Within HSE06+D3, melilite-type Sr₂MgSi₂O₇ is found to have a heat of formation of -3.19 eV/atom. As measured, it has a formation enthalpy of -921.74 kcal/mol, or -3.3309 eV/atom (298 K).

wurtzite-stannite Cu₂CdGeS₄ was studied in GGA-PBEsol, where its heat of formation equals -0.43 eV/atom.